Calculated properties

| Crystal | Case | Theory | Remark | Result |
|---|---|---|---|---|
| Al,Si-codoped polar orthorhombic (Pca2_1) Hf$_{0.5}$Zr$_{0.5}$O$_2$ with Al on 12.5% and Si on 6.25% of the cation sites and compensating vacancies on 3.12% of the O sites | 0 GPa, Hf$_{13}$Zr$_{13}$Al$_4$Si$_2$O$_{62}$ quasirandom supercell, single configuration, single domain, 1-axis on the long axis, 3-axis on the polarization vector as defined from cubic fluorite | HSE06 | not checked against measurements; the polar phase is strongly distorted | elastic modulus C11 223 GPa; elastic modulus C22 325 GPa; elastic modulus C33 348 GPa; elastic modulus C23 120 GPa; elastic modulus C13 69 GPa; elastic modulus C12 91 GPa |
| unsupported 6-cation-layer HfO$_2$ (101) slab cleaved from the tetragonal P42/nmc phase | 2 Sc on Hf sites and 1 O vacancy per 45 Å² cell, dopants in the innermost layers, clean surfaces, indices of the 3.6 × 3.6 × 5.2 Å bulk cell | LDA on r2SCAN+rVV10 geometries | not checked against measurements; includes the doped film's leaving its phase | solution energy (taking up bixbyite Sc2O3 and giving off monoclinic HfO2) -0.075 eV per Sc; size of the change in the vacuum-level discontinuity caused by doping 0.20 eV |
| (Ca, Ti)-codoped w-AlN with Ca on 16.7% and Ti on 16.7% of cation sites | (0001) epitaxial film, -3% biaxial strain, alloy modeled by one Al$_{32}$Ca$_8$Ti$_8$N$_{48}$ SQS | r2SCAN+rVV10 | - | crystallographic density 3.439 g/cc; effective polar phonon frequency for E ⊥ c 605 cm^-1; effective polar phonon frequency along the c axis 531 cm^-1 |
| an O vacancy with added 2 F near the interface of amorphous Al2O3 on amorphous InGaZn4O7 | 2.2 Å into the amorphous InGaZn4O7 from interface 1 | HISS | one site in one model; not checked against measurements | −ΔE for the capture of 2 free F atoms, with q = 0 before and after capture 9.65 eV; E$_b$ relative to 2 free F atoms (positive if bound), E$_F$ at the CBM of a-InGaZn$_4$O$_7$ 9.65 eV |